Computed values

With r2SCAN+D3(BJ)-ATM, we obtain for NaCa₂AgBr₆ [R3, no. 146] (remark: doubtful) a directionally averaged hole effective mass (harmonic mean) of 3.466 m0.